First-principles data

1. BeAs2 (space group C2/c), at 16 GPa: HSE calculated band gap 0.87 eV
2. Pb7SnS6Se2 (space group P2/m), under biaxial strain of +3% in the (100) plane: HSE volume per atom 28.1 A^3/atom
3. CrPt6Cu (space group P4/mmm), P4/mmm order with 67% unlike pairs: r²SCAN (remark: doubtful) total magnetic moment per atom 0.35 μB/atom
4. Nb2AuAl3 (space group R-3m), constrained to the Nb2NiAl3 lattice: WC calculated band gap 0.00 eV